gaseous AlMe3(PMe3)
functional: PBE0-D3(BJ)
dipole moment: 5.34 D
HOMO energy: -6.70 eV
calculated HOMO-LUMO gap: 6.22 eV
zero-point energy: 578.7 kJ/mol
standard entropy at 298 K: 513 J/(mol K)
harmonic wavenumber of the strongest infrared band: 708 cm-1

isolated system of one neutral fluorine atom and one neutral cobalt atom, lowest electronic state found, positive when Co carries the partial positive charge
functional: scalar-relativistic r²SCAN
dipole moment (1.5 Å apart): 2.75 D

isolated system of one neutral copper atom and one neutral bismuth atom, lowest electronic state found, positive when Bi carries the partial positive charge
functional: scalar-relativistic r²SCAN
dipole moment (0.8 Å apart): -0.37 D
dipole moment (0.9 Å apart): 0.37 D
dipole moment (1 Å apart): -1.05 D
dipole moment (1.1 Å apart): 0.29 D
dipole moment (1.2 Å apart): 0.39 D
dipole moment (1.3 Å apart): 0.18 D

gaseous ScI, name: scandium monoiodide
functional: ωB97M-V without VV10//ωB97X-D3(BJ)
remark: a ground state's spin is unsure
dipole moment: 4.16 D

isolated system of one neutral hydrogen atom and one neutral fluorine atom, lowest electronic state found, positive when F carries the partial positive charge
functional: scalar-relativistic r²SCAN
dipole moment (0.25 Å apart): -0.87 D
dipole moment (0.3 Å apart): -0.97 D
dipole moment (0.35 Å apart): -1.04 D
dipole moment (0.4 Å apart): -1.10 D
dipole moment (0.45 Å apart): -1.16 D
dipole moment (0.5 Å apart): -1.22 D

gaseous Ga(C3H9Sb)Cl3 (C3H9Sb has SMILES [CH3][Sb]([CH3])[CH3]), from the crystal with space group Pnma, 4 formula units per primitive cell
functional: rev-vdW-DF2
dipole moment: 8.18 D
lowest harmonic wavenumber: 7 cm-1
mean Ga-Cl bond length: 2.174 Å
mean Ga-Sb bond length: 2.699 Å

gaseous WCl4(OiPr)2
functional: PBE0-D3(BJ)
dipole moment: 1.45 D
HOMO energy: -8.26 eV
calculated HOMO-LUMO gap: 4.00 eV
zero-point energy: 533.0 kJ/mol
standard entropy at 298 K: 584 J/(mol K)
harmonic wavenumber of the strongest infrared band: 1024 cm-1

an isolated pair of neutral Ga and Ba atoms, lowest electronic state found, positive if the Ba end is positive
functional: scalar-relativistic r²SCAN
dipole moment (1.3 Å apart): 5.90 D
dipole moment (1.4 Å apart): 6.20 D
dipole moment (1.5 Å apart): 6.42 D
dipole moment (1.6 Å apart): 6.57 D
dipole moment (1.8 Å apart): 6.78 D
dipole moment (2 Å apart): 7.02 D

an isolated pair of neutral Na and V atoms, lowest electronic state found, positive if the V end is positive
functional: scalar-relativistic r²SCAN
dipole moment (1.6 Å apart): -0.52 D
dipole moment (1.8 Å apart): -0.79 D
dipole moment (2 Å apart): -1.70 D
dipole moment (2.2 Å apart): -1.69 D
dipole moment (2.4 Å apart): -1.71 D
dipole moment (2.6 Å apart): -1.81 D

gaseous MoCl4(NMe2), name: tetrachloro(dimethylamido)molybdenum
functional: ωB97M-V without VV10//ωB97X-D3(BJ)
dipole moment: 5.02 D

an isolated pair of neutral Na and Sc atoms, lowest electronic state found, positive if the Sc end is positive
functional: scalar-relativistic r²SCAN
dipole moment (0.9 Å apart): 1.81 D
dipole moment (1 Å apart): 0.97 D
dipole moment (1.1 Å apart): 0.62 D
dipole moment (1.2 Å apart): 0.42 D
dipole moment (1.3 Å apart): -0.05 D
dipole moment (1.4 Å apart): 0.33 D

gaseous MoCl5(NHMe)
functional: PBE0-D3(BJ)
dipole moment: 4.53 D
HOMO energy: -8.25 eV
calculated HOMO-LUMO gap: 3.06 eV
zero-point energy: 160.2 kJ/mol
standard entropy at 298 K: 473 J/(mol K)
harmonic wavenumber of the strongest infrared band: 386 cm-1

gaseous PtH(CH3)2(OH)
functional: ωB97X-D3(BJ)
dipole moment: 2.40 D

gaseous RhH(MeCp)(NH2)
functional: ωB97X-D3(BJ)
dipole moment: 2.43 D

an isolated pair of neutral Ca and Tc atoms, lowest electronic state found, positive if the Tc end is positive
functional: scalar-relativistic r²SCAN
dipole moment (2 Å apart): -4.28 D
dipole moment (2.2 Å apart): -3.29 D

isolated system of one neutral germanium atom and one neutral indium atom, lowest electronic state found, positive when In carries the partial positive charge
functional: scalar-relativistic r²SCAN
dipole moment (0.8 Å apart): -1.57 D
dipole moment (0.9 Å apart): -0.43 D
dipole moment (1 Å apart): 0.22 D
dipole moment (1.1 Å apart): -0.23 D
dipole moment (1.2 Å apart): 0.08 D
dipole moment (1.3 Å apart): 0.34 D

gaseous Ga(O2CH)3, name: tris(formato)gallium
functional: ωB97M-V without VV10//ωB97X-D3(BJ)
dipole moment: 0.00 D

gaseous GaH3(PMe3), name: trihydrido(trimethylphosphine)gallium
functional: ωB97M-V without VV10//ωB97X-D3(BJ)
dipole moment: 5.83 D

gaseous TaCl4(OPh), name: tetrachloro(phenoxo)tantalum
functional: ωB97M-V without VV10//ωB97X-D3(BJ)
dipole moment: 3.72 D

gaseous Mo(OH)Cl4
functional: ωB97X-D3(BJ)
dipole moment: 1.67 D

gaseous WF5(OH), name: pentafluoro(hydroxo)tungsten
functional: ωB97M-V without VV10//ωB97X-D3(BJ)
dipole moment: 3.36 D

gaseous C8H24GeN4O4 (SMILES CN(C)[O][Ge]([O]N(C)C)([O]N(C)C)[O]N(C)C), from the crystal with space group P-1, 2 formula units per primitive cell
functional: rev-vdW-DF2
dipole moment: 1.71 D
mean Ge-O bond length: 1.795 Å

gaseous SnC3ClH7O, the monomer of Sn2(OiPr)2Cl2, from the crystal with space group P21/c, 2 formula units per primitive cell
functional: rev-vdW-DF2
dipole moment: 1.80 D
lowest harmonic wavenumber: 10 cm-1

gaseous Ru(dmap)3, dmap: 1-dimethylamino-2-propoxo
functional: PBE0-D3(BJ)
dipole moment: 3.10 D
HOMO energy: -4.47 eV
calculated HOMO-LUMO gap: 3.74 eV
zero-point energy: 1371.7 kJ/mol
standard entropy at 298 K: 698 J/(mol K)
harmonic wavenumber of the strongest infrared band: 3016 cm-1

gaseous CBrI3, name: bromotriiodomethane
functional: ωB97M-V without VV10//ωB97X-D3(BJ)
dipole moment: 0.30 D

gaseous ZrCl4(NH3), name: amminetetrachlorozirconium
functional: ωB97M-V without VV10//ωB97X-D3(BJ)
dipole moment: 5.35 D

gaseous B(OMe)2, name: dimethoxoboron
functional: ωB97M-V without VV10//ωB97X-D3(BJ)
dipole moment: 1.17 D

isolated system of one neutral boron atom and one neutral krypton atom, lowest electronic state found, positive when Kr carries the partial positive charge
functional: scalar-relativistic r²SCAN
dipole moment (0.4 Å apart): -1.05 D
dipole moment (0.45 Å apart): -0.99 D
dipole moment (0.5 Å apart): -0.96 D
dipole moment (0.6 Å apart): -0.78 D
dipole moment (0.7 Å apart): -0.62 D
dipole moment (0.8 Å apart): 3.10 D

gaseous Mg(NEt2)(OH), name: (diethylamido)(hydroxo)magnesium
functional: ωB97M-V without VV10//ωB97X-D3(BJ)
dipole moment: 0.36 D

gaseous triplet RuH(OSi(CH3)(OSiH3)2)(tmm)(CO)2, tmm: trimethylenemethane
functional: ωB97X-D3(BJ)
remark: a species has a lower, rearranged form; a species is a high-lying triplet, not what would really form
dipole moment: 3.66 D

gaseous SbCl2Br, name: bromodichloroantimony
functional: ωB97M-V without VV10//ωB97X-D3(BJ)
dipole moment: 2.40 D

gaseous [GaMe2(NH2)]2
functional: PBE0-D3(BJ)
dipole moment: 0.01 D
HOMO energy: -7.21 eV
calculated HOMO-LUMO gap: 6.71 eV
zero-point energy: 521.8 kJ/mol
standard entropy at 298 K: 502 J/(mol K)
harmonic wavenumber of the strongest infrared band: 819 cm-1